DFT results

Q: What does ωB97M-V//ωB97X-D3(BJ) give for gaseous RuMe (name: methylruthenium) (remark: a ground state's spin is unsure)?
A: The energy of the optimised cation relative to the vertically ionised molecule is -0.03 eV.

Q: What does ωB97M-V//ωB97X-D3(BJ) give for gaseous GeH3(NiPr2) (name: (diisopropylamino)germane)?
A: The energy of the optimised cation relative to the vertically ionised molecule is -0.43 eV.

Task: estimate the ωB97M-V//ωB97X-D3(BJ) result for gaseous InMe(NEt2) (name: (diethylamido)(methyl)indium).
Answer: energy of the optimised cation relative to the vertically ionised molecule -1.43 eV and anion relaxation energy (E_relaxed − E_neutral geometry) -0.45 eV

Q: What does ωB97M-V//ωB97X-D3(BJ) give for gaseous In(NH2) (name: amidoindium)?
A: The energy of the optimised cation relative to the vertically ionised molecule is -0.73 eV.